Simulation summary

When IrCo (space group R-3m) is calculated with PBEsol (remark: not the ground state; doubtful), the net moment is 0.71 μB per atom.

When triclinic MnLiAsO$_{5}$ (space group P$\bar{1}$, no. 2) is calculated with PBE+U, the net moment is 0.38 μB per atom.

We ran PBE on Ca2Ni21B6 (space group Fm-3m) and found that its net moment is 0.00 μB per atom.

We ran PBEsol on orthorhombic NiFe$_{2}$ (space group Cmmm, no. 65) and found that its net moment is 1.97 μB per atom.

When monoclinic Ni$_{2}$SrB$_{2}$O$_{7}$ (space group C2, no. 5) is calculated with r2SCAN, the net moment is 0.00 μB per atom.

We ran TPSS on MnPbS2 (space group C2/m) and found that its net moment is 0.00 μB per atom.

When rhombohedral BiPFe$_{2}$O$_{6}$ (space group R3m, no. 160) (opposite spins on successive (10$\bar{1}$1) layers) is calculated with PBE+U, the net moment is 0.00 μB per atom.

When a 2D slab of VS$_{2}$ (same cell size and shape as MoS$_{2}$) is calculated with LDA (remark: doubtful: the smearing may have much effect on the result), the net moment is 0.00 μB per atom.

When orthorhombic NiMnF$_{4}$ (space group Cmmm, no. 65) (+1% equibiaxial strain in (001)) is calculated with PBEsol, the net moment is 0.50 μB per atom.

We ran MS2 on a 2D slab of CuF$_{2}$ (same cell size and shape as AgF$_{2}$) and found that its net moment is 0.33 μB per atom.

When tetragonal Ba$_{2}$Mn$_{2}$Sb$_{3}$Bi (space group I4mm, no. 107) (+3% biaxial (001) strain at constant perpendicular cell length) is calculated with PBE, the net moment is 0.00 μB per atom.

When CoCr3O7 (space group R-3) is calculated with PBE+U, the net moment is 0.27 μB per atom.

We ran PBEsol on tetragonal Mn$_{3}$Zn$_{2}$O$_{5}$ (space group I4/mmm, no. 139) (same cell size and shape as Cd$_{2}$Mn$_{3}$O$_{5}$) and found that its net moment is 1.49 μB per atom.

When rhombohedral FeBi$_{2}$ScO$_{6}$ (space group R3, no. 146) (-1.5% [0001] uniaxial strain) is calculated with PBEsol (remark: not the ground state), the net moment is 0.50 μB per atom.

We ran PBE+U on Ca2GaVO6 (space group Fm-3m) and found that its net moment is 0.00 μB per atom.

We ran rSCAN on tetragonal CrInCN (space group P4/mmm, no. 123) (same cell size and shape as InTiCN) and found that its net moment is 0.61 μB per atom.